Simulation summary

With PET-MAD-S 1.6 (machine-learned potential), we obtain for In5P3As2 (space group R3m) an isotropic shear modulus μ (Hill approximation) of 27.33 GPa, an E_VRH of 71.36 GPa, a C11 of 103.8 GPa, a C12 of 42.87 GPa, a C13 of 36.07 GPa and a C33 of 112.6 GPa.